Calculated properties

a-SiO2 with OH coverage of 4.1 nm⁻², C atom (in a molecule with no bond to the surface; bonded to 3 H and N; one of 4 alike) of intact adsorbed Zr(NEtMe)4, coverage 0.69 per nm² by r2SCAN on r2SCAN+rVV10 geometries (remark: one small patch, and a learned potential made the glass; the surface is metastable, as it has a lower form; at best metastable, as a reacted form is lower) → net Bader charge of the carbon atom in the ground state 0.28 e, C Bader charge (core-hole state, incl. hole charge) -0.76 e, ΔN_Bader of the adsorbate (core-hole state minus ground state, overestimates charge transfer) 0.07, spread of the C 1s initial-state shifts across like atoms (highest minus lowest) 0.30 eV